First-principles data

When the ScNiCu(100) surface [Cmcm] (5.9 Å film) is calculated with hybrid DFT (HSE06), the calculated band-gap energy is 0.0 eV.

When ordered CdS0.25Se0.25Te0.5 [Amm2] is calculated with DFT-PBEsol, the atomic volume is 30 A^3/atom.

We ran hybrid DFT (HSE06) on hydrogen on the oxygen site in AgBO2 [I-42d] (1 in 16) and found that its calculated max. energy gap near EF is 2.478 eV and its calculated energy separation between the highest filled and lowest empty states is 0.000 eV.

We ran DFT-PBEsol on a neutral aluminum interstitial in Y2ScNiCu2Al3 [Amm2] (36-atom cell) and found that its mean density of states in a window of roughly ±0.4 eV centred on EF is 0.621 states/eV per atom.

When KInF3 [R-3] is calculated with DFT-PBEsol, the atomic volume is 18 A^3/atom.

We ran hybrid DFT (HSE06) on yttrium on the tin site (site 1 of 2) in SnS2 [R-3m] (1 in 12) (remark: doubtful) and found that its total spin moment per cell is 0.248 μB and its max. atomic spin moment ms is 0.025 μB.

We ran DFT (r2SCAN) on ordered Ga0.125Al0.875N [Amm2] and found that its length of lattice vector a is 3.295 Å, its b is 8.412 Å and its cell length c is 11.41 Å.

When nitrogen on the sulfur site in ZrSn2SSe5 [Cm] (16.7% N) is calculated with DFT (LDA), the calculated energy separation between the highest filled and lowest empty states is 0.000 eV.

When the Ru5Rh(001) surface [C2/m] (8.5 Å film) is calculated with DFT (r2SCAN), the mean density of states in a window of roughly ±0.2 eV centred on EF is 1.185 states/eV per atom.

We ran r²SCAN+rVV10 on Hf2NiSi2 [P4/mbm] and found that its mean density of states in a window of roughly ±0.4 eV centred on EF is 0.353 states/eV per atom.

We ran DFT (r2SCAN) on Pd4PtAg3 [Pm] and found that its atomic volume is 16 A^3/atom.

When the (110) surface of CsBeCl3 [C2/m] (20.9 Å film) is calculated with hybrid DFT (HSE06), the electron affinity (EA) is 0.9 eV.

When ordered Hf0.5Ti0.5Se1.5Te0.5 [Pm] is calculated with DFT (r2SCAN), the mean density of states in a window of roughly ±0.2 eV centred on EF is 0.200 states/eV per atom.

When K2PbSeTe [P21/m] is calculated with DFT-PBEsol (remark: without LO-TO splitting), the maximum zone-center phonon frequency (no LO-TO splitting) is 188 cm-1.

We ran SCAN on oxygen on the nitrogen site (site 1 of 3) in Mg2TiSiN4 [Pmn21] (1 in 16) and found that its total spin moment per cell is 1 μB and its max. atomic spin moment ms is 0.803 μB.

When Sn substituting for Ta (site 3 of 3) in HfTa5C6 [C2/m] (1 in 15) is calculated with hybrid DFT (HSE06) (remark: doubtful), the mean density of states in a window of roughly ±0.4 eV centred on EF is 0.212 states/eV per atom.

We ran PET-MAD-S 1.6+D3(BJ) (machine-learned potential) on Ga4Al2P3As3 [P-4m2] and found that its elastic modulus C44 is 57.59 GPa, its Poisson's ratio νH in the Hill approximation is 0.249 and its Vickers hardness (empirical model) is 6.704 GPa.

When phosphorus on the arsenic site in In4N2AsSb [Pmm2] (1 in 4) is calculated with DFT (r2SCAN), the length of lattice vector a is 3.849 Å, the b is 8.055 Å, the cell length c is 5.781 Å, the mean distance between the dopant and its 4 nearest neighbours is 2.517 Å and the relative change in mean atomic volume is -0.663 %.

When MgCdZn4O6 [C2/m] is calculated with HLE16, the mean high-frequency relative permittivity is 3.930 and the n∞ (orientational average) is 1.982.

When iodine on the chlorine site in Rb2MnCl6 [Fm-3m] (1 in 24) is calculated with DFT (r2SCAN), the total spin moment per cell is 12 μB and the max. atomic spin moment ms is 3.111 μB.

When TaAl7 [Fm-3m] is calculated with SG4, the mean density of states in a window of roughly ±0.4 eV centred on EF is 0.611 states/eV per atom.

We ran BEEF-vdW on MgTi5N6 [C2/m] and found that its mean density of states in a window of roughly ±0.4 eV centred on EF is 0.329 states/eV per atom.

When BaIrRhSi2 [I-4m2] is calculated with BEEF-vdW, the mean density of states in a window of roughly ±0.2 eV centred on EF is 0.258 states/eV per atom.

When the NiCu3(100) surface [I4/mmm] (3.6 Å film) is calculated with DFT (r2SCAN), the mean density of states in a window of roughly ±0.2 eV centred on EF is 0.724 states/eV per atom.